First-principles data

1. antimony tritelluride in P63mc: r2SCAN+rVV10 ΔH_f -0.13 eV per atom [experiment: Sb2Te3 (rhombohedral, R-3m): formation enthalpy -56.5 kJ/mol, or -0.117 eV/atom (298 K)]
2. Y5Sn2Te5 in I4/mmm: GGA-PBEsol magnetic moment per atom 0.00 μ_B/atom
3. MgWMo2N6 in R3m: r²SCAN magnetic moment per atom 0.00 μ_B/atom
4. Y3Pd7Au2 in Cmmm, spin-orbit: if heavy: Ziman's formula (on r2SCAN's electron-phonon coupling, with PBEsol's spin-orbit correction) relative increase in electron-phonon resistivity with temperature at room temperature in r²SCAN (spin-orbit correction included, if any) 0.354 % per K
5. Na4Ca(CN2)3 in Im-3m: r²SCAN elastic shear modulus 36 GPa, elastic modulus 93 GPa
6. NaIr2B2 in I4/mmm: r²SCAN average volume per atom 15.6 A^3/atom
7. LaYGa2O6 in Pmn21: r²SCAN volumetric mass density 6.72 g/cm3, E_coh 6.04 eV per atom
8. Mo2In8Ga in P4/mmm: r²SCAN largest local moment 0.41 μ_B, magnetisation μ_0M 0.00 T, magnitude of the spin polarization at the Fermi level 30 %